PdAu [R-3m], +0.75% biaxial strain in the (0001) plane
functional: GGA-PBEsol
density of states N(E) averaged over approximately E_F ± 0.2 eV: 0.659 states/eV per atom
average Fermi velocity: 5.029 10⁵ m/s
energy relative to the unstrained structure: 1.453 meV/atom
avg. in-plane stress (+ = tension): 1.937 GPa

GaAgO2 [No. 123]
functional: optB86b-vdW
remark: doubtful
density of states N(E) averaged over approximately E_F ± 0.2 eV: 0.179 states/eV per atom

CuSe [No. 129]
functional: TPSS
density of states N(E) averaged over approximately E_F ± 0.2 eV: 0.684 states/eV per atom
average Fermi velocity: 4.669 10⁵ m/s

Ca2Si [No. 194]
functional: PBE+SOC
density of states N(E) averaged over approximately E_F ± 0.2 eV: 0.087 states/eV per atom

ZnSnO2 [No. 115]
functional: PBE+U
density of states N(E) averaged over approximately E_F ± 0.2 eV: 0.056 states/eV per atom

AlB2-type VB2 [No. 191], ε = +1.6% along [1-100], all other strain components zero
functional: GGA-PBE
density of states N(E) averaged over approximately E_F ± 0.2 eV: 0.417 states/eV per atom
average Fermi velocity: 4.772 10⁵ m/s
energy relative to the unstrained structure: 4.040 meV/atom
stress along the uniaxial loading direction (positive for tension): 10.29 GPa

Zr2NbO6 [No. 139], (110) in-plane biaxial strain of +3.6%
functional: LAK
density of states N(E) averaged over approximately E_F ± 0.2 eV: 0.561 states/eV per atom

HgLa3 [No. 139]
functional: GGA-PBEsol
density of states N(E) averaged over approximately E_F ± 0.2 eV: 1.259 states/eV per atom
average Fermi velocity: 3.771 10⁵ m/s

SiGeS2Se2, nanosheet
functional: PBE+D3(BJ)
density of states N(E) averaged over approximately E_F ± 0.2 eV: 0.195 states/eV per atom

InAu2 [No. 194]
functional: GGA-PBE
density of states N(E) averaged over approximately E_F ± 0.2 eV: 0.286 states/eV per atom

NbMnSi2 [No. 4]
functional: r²SCAN
density of states N(E) averaged over approximately E_F ± 0.2 eV: 0.433 states/eV per atom
spin polarization around the Fermi energy: 11.41 %
highest spin moment of any atom: 2.449 μ_B

Al3In3Zr2 [No. 115]
functional: r²SCAN
density of states N(E) averaged over approximately E_F ± 0.2 eV: 0.494 states/eV per atom

ZnIr3N [No. 221]
functional: r²SCAN
density of states N(E) averaged over approximately E_F ± 0.2 eV: 0.759 states/eV per atom

CuAu-type InMg, (110)-plane biaxial strain: +2%, cell clamped out of plane
functional: AM05
density of states N(E) averaged over approximately E_F ± 0.2 eV: 0.409 states/eV per atom
average Fermi velocity: 12.80 10⁵ m/s
energy relative to the unstrained structure: 6.130 meV/atom
avg. in-plane stress (+ = tension): 1.992 GPa

SnSeTe [No. 156], lattice fixed to that of PtSeTe
functional: LDA
density of states N(E) averaged over approximately E_F ± 0.2 eV: 0.367 states/eV per atom
average Fermi velocity: 10.09 10⁵ m/s

TaZr5C4 [No. 156], P = 3 GPa
functional: r²SCAN
density of states N(E) averaged over approximately E_F ± 0.2 eV: 0.492 states/eV per atom